Calculated properties

Formula & Space group & System & Theory & Remark & Result \\
\hline
tetragonal Mg$_2$YAu$_2$ & I4/mmm & - & optB88-vdW & - & density of states within about 0.2 eV of the Fermi level 0.538 states/eV per atom \\
BaCuAlSi2 & I-4m2 & +1.6% uniaxial strain along [001] & r2SCAN & - & density of states within about 0.2 eV of the Fermi level 0.220 states/eV per atom; energy relative to the unstrained cell 1.612 meV/atom; uniaxial stress, positive in tension 1.485 GPa \\
tetragonal Nb$_3$Te$_2$ & I4/mmm & - & r2SCAN+D3(BJ) & - & density of states within about 0.2 eV of the Fermi level 0.468 states/eV per atom \\
monoclinic ZrVSe$_2$Te$_2$ & P2/m & - & r2SCAN+rVV10+SOC & - & density of states within about 0.2 eV of the Fermi level 0.341 states/eV per atom; largest spin moment on one atom 1.707 μB; largest orbital moment on one atom, in size 0.016 μB \\
Zr$_2$CSn MAX phase & - & - & PBEsol & - & density of states within about 0.2 eV of the Fermi level 0.403 states/eV per atom \\
orthorhombic CoSi & Pnma & +2.4% biaxial strain in the (001) plane & optB88-vdW & - & density of states within about 0.2 eV of the Fermi level 0.771 states/eV per atom; energy relative to the unstrained cell 13.17 meV/atom; mean in-plane stress, positive in tension 6.934 GPa \\
tetragonal Cr$_4$Ru & I4/m & +2% biaxial strain in the (001) plane, other dimensions held & WC & - & density of states within about 0.2 eV of the Fermi level 1.218 states/eV per atom \\
Zr6PdSi2 & P-62m & - & mBEEF & - & density of states within about 0.2 eV of the Fermi level 0.997 states/eV per atom \\
trigonal Pb$_3$SnS$_2$Te$_2$ & P3m1 & at 6 GPa & r2SCAN+SOC & - & density of states within about 0.2 eV of the Fermi level 0.381 states/eV per atom \\
VPd2Au & P4/mmm & -0.75% uniaxial strain along [100] & PBEsol & - & density of states within about 0.2 eV of the Fermi level 0.840 states/eV per atom; mean Fermi velocity 4.294 10⁵ m/s; energy relative to the unstrained cell 0.650 meV/atom; uniaxial stress, positive in tension -1.947 GPa \\
ThCr2Si2-type BaRh2As2 & I4/mmm & - & r2SCAN & - & density of states within about 0.2 eV of the Fermi level 0.665 states/eV per atom \\
cubic V$_3$Si & Pm$\bar{3}$m & - & LDA & - & density of states within about 0.2 eV of the Fermi level 1.384 states/eV per atom; mean Fermi velocity 1.846 10⁵ m/s \\
tetragonal Hf$_2$NbRu$_2$Cu & P4mm & - & BEEF-vdW & - & density of states within about 0.2 eV of the Fermi level 0.453 states/eV per atom \\
orthorhombic RuMo$_2$Al & Ama2 & - & PBEsol & - & density of states within about 0.2 eV of the Fermi level 0.739 states/eV per atom; shear modulus (Hill average) 109.7 GPa; Young's modulus (Hill average) 286.3 GPa; Poisson's ratio (Hill average) 0.305; longitudinal speed of sound in a polycrystal 6.533 km/s; transverse speed of sound in a polycrystal 3.459 km/s \\
tetragonal W$_5$Ru$_3$ & P4/mmm & - & PBEsol & - & density of states within about 0.2 eV of the Fermi level 1.377 states/eV per atom \\
Mo3TiC2Ge2 & P3m1 & on the lattice of Nb3TiC2Ge2 & rev-vdW-DF2 & doubtful & density of states within about 0.2 eV of the Fermi level 0.458 states/eV per atom \\